With r2SCAN+D4, we obtain for ZnSe2O5 (No. 15) a formation energy of -1.1 eV/atom. Experiment gives ZnSe2O5 (Pbcn) a formation enthalpy of -888.3 kJ/mol, or -1.151 eV/atom (298 K, approximate, derived from dissolution enthalpy, acid solution calorimetry). With DFT (PBEsol), we obtain for the Nb-Zn-Al compound Nb2Zn3Al3 (No. 47) a density of 6.42 g/cm³, an energy above competing phases of 28 meV/atom and a states at Fermi level of 0.29 per eV per atom.